DFT results

Sm$_5$CsTe$_8$ in #12 / HSE06 hybrid DFT (remark: 4f levels left out) / calculated E$_g$ (direct) 1.67 eV / calculated E$_{gap}$ with SO coupling 1.26 eV
chalcopyrite copper indium telluride (101) surface / r2SCAN+rVV10 / surface energy σ 0.53 J/m^2
Sn$_5$Zr$_3$O$_{16}$ in #65 / r2SCAN meta-GGA / ρ 6.26 g/cm3 / decomposition energy (negative if stable) 31 meV per atom / cohesive energy of the solid 5.82 eV atom⁻¹
NiIrSi in F-43m, (210) surface, no spin / r2SCAN meta-GGA / workfunction 5.09 eV
GaSn2Ge2 in I-4 / r2SCAN+rVV10, from the Fermi surface / mean plasma frequency 4.14 eV
Sr$_4$Sb$_2$Te in #122 / r2SCAN+rVV10 / shear modulus 23 GPa / tensile modulus 58 GPa
PbLa$_2$Se in #123 / isotropic Eliashberg theory in PBEsol, with spin-orbit coupling / isotropic Eliashberg T$_c$ with SOC 0.0 K
VPbBO$_4$ in #62, temperature: 300 / Boltzmann equation in PET-OMat, on a structure that the potential relaxed and DFT didn't / average lattice thermal conductivity at 300 K from the Boltzmann transport equation with a machine-learned potential 3.37 W/(m K) / lattice thermal conductivity (LTC) along the highest-LTC direction, MLFF-based BTE, 300 K 3.78 W/(m K) / LTC in the most thermally resistive direction at 300 K from the phonon Boltzmann equation with MLIP force constants 2.75 W/(m K) / κ$_L$,max/κ$_L$,min at 300 K (MLIP, BTE) 1.37 / isotopically pure mean κ$_L$ at 300 K (MLIP, BTE) 3.41 W/(m K) / average phonon linewidth-to-frequency ratio at 300 K from the Boltzmann transport equation with a machine-learned interatomic potential 2.05 %
ordered In$_{0.5}$Ga$_{0.5}$S in #31, temperature: 300 / Boltzmann equation in r2SCAN+rVV10 / mean κ$_{lat}$ at T = 300 K obtained by solving the phonon Boltzmann equation with r2SCAN force constants 6.81 W/(m K) / lattice thermal conductivity along the least conductive direction at 300 K (dispersion-corrected r2SCAN) 3.42 W/(m K) / lattice thermal conductivity anisotropy κ$_{max}$/κ$_{min}$ at 300 K (dispersion-corrected r2SCAN) 2.7 / mean relative phonon linewidth at 300 K (dispersion-corrected r2SCAN) 1.4 % / off-diagonal fraction κ$_{OD}$/κ$_L$ at 300 K (BTE, r2SCAN) 1.00 %
BiFeO3 in Cc, transition: Néel / HSE06 fit to orders, Monte Carlo / Néel temperature T$_N$ from a fit to HSE06 energies of magnetic orderings 295 K [lab value: BiFeO3 (R3c): Néel temperature = 643 K (bulk form)]
TlLaSe2 in Fd-3m, temperature: 600, bands: hse06, carriers: holes, doping: 19 / r2SCAN's bands fitted to HSE06's (with spin-orbit coupling) / SOC-included HSE06 gap of the input bands 1.94 eV
ordered CsGe$_{0.5}$Si$_{0.5}$ (112) surface in #120 / r2SCAN meta-GGA / surface energy σ 0.19 J/m^2
MgAgAu14 in P4/mmm / r2SCAN+rVV10 / ratio of the second-largest to the largest principal plasma energy 1 / α$_{sol}$ (flat surface) 20 % / light transmittance τ$_v$ of a layer of thickness 10 nm under daylight illumination 60 % / LSPR quality factor −ε′/ε″ (λ = 633 nm) 4.60 / reflectivity at 633 nm 90 % / difference in %R between polarizations (λ = 633 nm) 1 points
PdRb$_6$Ge$_4$Cl$_{24}$ (201) surface in #12 / r2SCAN meta-GGA / surface energy σ 0.08 J/m^2
Hf$_2$Ba$_2$Ge$_3$O$_{12}$ in #142 / r2SCAN meta-GGA / cutoff MFP giving half of the total lattice thermal conductivity at 300 K by the BTE with the r2SCAN meta-GGA 81.2 nm / four-phonon contribution to the total scattering rate of heat-carrying phonons at 300 K (BTE, r2SCAN) 9.2 %
B2 AlIr (221) surface / r2SCAN meta-GGA / workfunction 4.83 eV
Zn$_4$Sb$_2$Te$_3$ in #141 / r2SCAN+rVV10 / net magnetic moment μ 0.00 μB/atom
NiO in Fm-3m / HSE06, on the structure from r2SCAN+U / high-frequency dielectric constant ε$_∞$ 5.11 [lab value: electronic permittivity = 5.4]
zinc-blende ZnS in F-43m / evGW0 from r2SCAN / minimum direct band gap (evGW0) 3.93 eV [lab value: band gap = 3.8 eV (zincblende, direct)]
AlMg$_2$LiS$_4$ in #82, temperature: 300 / r2SCAN meta-GGA / lattice thermal conductivity along the c axis at 300 K (BTE, r2SCAN) 16.12 W/(m K)
CaCu2Ga in Pna21 / r2SCAN meta-GGA / ΔE$_f$ -0.30 eV atom⁻¹
Sc3AlO in Pm-3m, spin-orbit: if heavy / r2SCAN meta-GGA / minimum over directions of the phonon-limited resistivity ρ at 300 K (r2SCAN, with SOC correction if any) 31.47 uOhm cm / resistivity along the most resistive direction divided by that along the least resistive (r²SCAN, any spin-orbit correction included) 1.00 / r2SCAN Ziman electron-phonon resistivity at 77 K, SOC-corrected where applicable 3.09 uOhm cm / (1/ρ)(dρ/dT) of the phonon-limited resistivity at 300 K in r2SCAN with any SOC correction 0.400 % per K / electron Drude lifetime τ$_D$ at T = 300 K from r2SCAN, with spin–orbit correction if any 11.2 fs / plasma energy ħω_p (r2SCAN) 3.73 eV
ThOSe in P4/nmm / r2SCAN+rVV10 / ρ 9.52 g/cm3 / decomposition energy (negative if stable) -109 meV per atom / cohesive energy of the solid 7.24 eV atom⁻¹ [lab value: density = 9.61 g/cm³ (PbFCl type, directly measured density)]
Sn$_3$SeS$_2$ in #62, temperature: 900, bands: hse06, carriers: electrons, doping: 19 / r2SCAN's bands fitted to HSE06's (with spin-orbit coupling) / SOC-included HSE06 gap of the input bands 1.00 eV
Al$_4$Mg$_3$N$_6$ in #164 / r2SCAN meta-GGA / shear modulus 95 GPa / tensile modulus 237 GPa
Zn$_2$Lu$_3$Ca$_2$N$_5$ in #139 / r2SCAN, for the best-conducting or the mean polarisation (remark: above a zero of ε1 at 1.49 eV that is too damped to count) / energy of the first plasmon for the polarisation of highest conductivity or averaged over polarisations 13.83 eV
ThCu2Si2 in I4/mmm / r2SCAN meta-GGA / net magnetic moment μ 0.00 μB/atom
Cu$_3$GeTa$_2$NbO$_{11}$ in #15 / r2SCAN+U / net magnetic moment μ 0.00 μB/atom
CuKCs$_2$SiTe$_4$ in #19 / r2SCAN meta-GGA / V/N 37.8 A^3/atom
In$_2$Ba$_2$BrF$_3$ in #63 / r2SCAN meta-GGA / net magnetic moment μ 0.00 μB/atom
LiGe$_3$As$_3$ in #160 / r2SCAN+rVV10 / V/N 20.1 A^3/atom
GaSi4C4N in R3m / HSEsol / calculated band gap 2.80 eV